According to r2SCAN+rVV10//rev-vdW-DF2, CHCHN* on Co/Si-terminated CoSi$_2$(110) (remark: the same calculation in rev-vdW-DF2 missed its lab check) has a reaction energy to form it from the gases CH$_4$, NH$_3$ and H$_2$ of 2.09 eV.